Simulation summary

## MgCo₄O₈ (C2/m, monoclinic)
r²SCAN+U results
hole mass (along a): 2.6 m_e
hole mass (normal to the ab plane): 4.4 m_e
hole mass (along b): 6.8 m_e

## LaCoS₃ (Pnma, orthorhombic)
DFT (r2SCAN) results
hole mass (along b): 0.35 m_e
hole mass (along a): 0.60 m_e
hole mass (along c): 1.6 m_e

## YMoN₃ (C2/c, monoclinic)
DFT (r2SCAN) results
hole mass (at 2° from c): 0.54 m_e
hole mass (at 2° from the normal to the bc plane): 1.8 m_e
hole mass (along b): 2.7 m_e

## BiSbI₆ (C2, monoclinic)
r²SCAN+rVV10 results
hole mass (at 10° from [101]): 0.86 m_e
hole mass (along b): 2.2 m_e
hole mass (at 11° from [10−1]): 4.6 m_e

## Na2Dy2B2TeO10 (P21/c)
DFT (r2SCAN) results
hole mass (at 4° from a): 7.6 m_e
hole mass (along b): 31 m_e
hole mass (at 4° from the normal to the ab plane): 38 m_e

## C₁₃H₇Cl₃O₂ (P-1, triclinic)
r²SCAN+rVV10 results
hole mass (along a): 2.4 m_e
hole mass (at 8° from the normal to the ac plane): 46 m_e

## Na₂FeS₂ (Ibam, orthorhombic)
DFT (r2SCAN) results
hole mass (along c): 2.5 m_e
hole mass (along b): 32 m_e

## BaAgAlF₆ (P312, trigonal)
DFT (r2SCAN) results
hole mass (in the ab plane): 30 m_e

## Ca₂IrO₄ (Pbca, orthorhombic)
DFT (r2SCAN) results
hole mass (along b): 1.1 m_e
hole mass (along a): 1.5 m_e
hole mass (along c): 14 m_e

## Na₂CdOTe (P4/mmm, tetragonal)
DFT (r2SCAN) results
hole mass (in the ab plane): 12 m_e
hole mass (along c): 0.36 m_e

## Li₂Ta₄O₁₁ (R-3c, rhombohedral)
DFT (r2SCAN) results
hole mass (in the ab plane): 2.4 m_e
hole mass (along c): 5.4 m_e

## C28H22N4 (P-1)
r²SCAN+rVV10 results
hole mass (at 12° from [1−11]): 2.2 m_e
hole mass (at 16° from [11−1]): 6.7 m_e
hole mass (at 22° from [011]): 47 m_e

## Ba₅Al₂As₆ (Pbam, orthorhombic)
r²SCAN+rVV10 results
hole mass (along c): 0.29 m_e
hole mass (along b): 1.7 m_e
hole mass (along a): 17 m_e

## Sr₃Fe₂TeO₉ (P-3c1, trigonal)
r²SCAN+U results
hole mass (in the ab plane): 3.3 m_e
hole mass (along c): 4.5 m_e

## MnPtTeO6 (P-31c)
r²SCAN+U results
hole mass (in the ab plane): 4.1 m_e
hole mass (along c): 11 m_e

## C₁₀H₁₄GeN₆O₄ (C2/c, monoclinic)
r²SCAN+rVV10 results
hole mass (along [10−1]): 2.6 m_e
hole mass (along b): 41 m_e

## Cr₂SeSCl₂ (Pmm2, orthorhombic)
r²SCAN+rVV10 results
hole mass (along b): 0.34 m_e
hole mass (along a): 0.54 m_e
hole mass (along c): 11 m_e

## PuBr₃Cl (Imma, orthorhombic)
r²SCAN+rVV10 results
hole mass (along b): 3.5 m_e
hole mass (along c): 7.0 m_e
hole mass (along a): 11 m_e

## Lu₂WO₆ (P2₁2₁2₁, orthorhombic)
DFT (r2SCAN) results
hole mass (along b): 12 m_e
hole mass (along a): 12 m_e
hole mass (along c): 13 m_e

## Ba₄Mg₃H₁₄ (P-62m, hexagonal)
DFT (r2SCAN) results
hole mass (in the ab plane): 1.5 m_e
hole mass (along c): 0.85 m_e

## Ni(NH₃)₂C₂O₄ (C2/c, monoclinic)
r²SCAN+U+rVV10 results
hole mass (along b): 3.4 m_e
hole mass (at 18° from [101]): 3.7 m_e
hole mass (at 10° from [10−1]): 9.3 m_e

## K2NiP2 (Cmcm)
DFT (r2SCAN) results
hole mass (along c): 0.39 m_e

## ordered Mg₀.₅Cd₀.₅Br₂ (C2/m, monoclinic)
r²SCAN+rVV10 results
hole mass (along b): 0.86 m_e
hole mass (at 15° from c): 2.1 m_e
hole mass (at 15° from the normal to the bc plane): 4.1 m_e

## C₁₅H₁₁BrO₃S (P-1, triclinic)
r²SCAN+rVV10 results
hole mass (at 4° from c): 8.2 m_e
hole mass (at 6° from the normal to the bc plane): 37 m_e

## CaPt(PO₄)₂ (P-3, trigonal)
DFT (r2SCAN) results
hole mass (in the ab plane): 5.5 m_e
hole mass (along c): 3.2 m_e

## Pb₃S₂Cl₂ (C2/m, monoclinic)
r²SCAN+rVV10 results
hole mass (at 14° from the normal to the ab plane): 0.29 m_e
hole mass (along b): 1.2 m_e
hole mass (at 14° from a): 1.2 m_e

## CaCu₂SiSe₄ (I-42m, tetragonal)
DFT (r2SCAN) results
hole mass (in the ab plane): 1.0 m_e
hole mass (along c): 0.64 m_e

## C₁₀H₈CdN₂O₂S₂ (P2₁/c, monoclinic)
r²SCAN+rVV10 results
hole mass (at 4° from a): 0.55 m_e
hole mass (at 4° from the normal to the ab plane): 4.3 m_e

## TlPm(SO₄)₂ (C2/m, monoclinic)
DFT (r2SCAN) results
hole mass (at 18° from [10−1]): 2.1 m_e
hole mass (along b): 5.2 m_e
hole mass (at 15° from [101]): 5.3 m_e

## BaCuScTeSe₂ (Cmcm, orthorhombic)
r²SCAN+rVV10 results
hole mass (along a): 0.20 m_e
hole mass (along c): 0.63 m_e
hole mass (along b): 2.5 m_e

## Cs₂RbCaF₅ (Immm, orthorhombic)
DFT (r2SCAN) results
hole mass (along b): 4.5 m_e
hole mass (along c): 8.2 m_e
hole mass (along a): 21 m_e

## NaAl(AsO₄)F (C2/c, monoclinic)
DFT (r2SCAN) results
hole mass (at 9° from the normal to the bc plane): 2.2 m_e
hole mass (along b): 2.8 m_e
hole mass (at 9° from c): 6.9 m_e